Simulation summary

Crystal	Symmetry	System	Method	Remark	Result
C3Ge2	R3m, No. 160	using the Si2C3 cell parameters	SCAN	-	density of states within about 0.2 eV of the Fermi energy 0.125 states/eV per atom
As2Br2PtZr	Pm, No. 6	using the ZrPtP2Br2 cell parameters	rVV10	doubtful	density of states within about 0.2 eV of the Fermi energy 0.348 states/eV per atom
S2Se2SnZr	-	sheet	LDA (VWN)	-	density of states within about 0.2 eV of the Fermi energy 0.166 states/eV per atom
niobium disulfide	P-3m1, No. 164	using the PtS2 cell parameters	GFN1-xTB (tight binding)	-	density of states within about 0.2 eV of the Fermi energy 1.706 states/eV per atom; ⟨v_F⟩ 1.151 10⁵ m/s
AlCuNi	F-43m, No. 216	using the PtCuAl cell parameters	LDA	-	density of states within about 0.2 eV of the Fermi energy 0.593 states/eV per atom; ⟨v_F⟩ 6.630 10⁵ m/s; maximum local spin moment 0.000 μ_B
Ag2InMg	Fm-3m, No. 225	-3% [111] uniaxial strain	PBE	doubtful: the k-mesh, or the interpolation on it, may be too coarse	density of states within about 0.2 eV of the Fermi energy 0.212 states/eV per atom; ⟨v_F⟩ 13.71 10⁵ m/s
ReSSe	P-6m2, No. 187	-	PBE+D3(BJ)	-	density of states within about 0.2 eV of the Fermi energy 0.823 states/eV per atom
titanium nitride	-	-	LDA	-	density of states within about 0.2 eV of the Fermi energy 0.407 states/eV per atom; ⟨v_F⟩ 7.245 10⁵ m/s